Simulation summary

HISS run on YCo₂Zn(11-20) (space group R3m, No. 160), 4.0 Å thick film (remark: doubtful) finished: work function = 3.92 eV
PBEsol run on Fe5Co7 (space group P3m1) (remark: doubtful) finished: formation energy = 0.05 eV per atom
r²SCAN run on Ta3B2, (101) film, about 9 Å thick finished: computed band gap = 0.00 eV
r²SCAN run on Zn₂ZrGe₂(001) (space group Cmcm, No. 63), 9.5 Å thick film finished: work function = 4.52 eV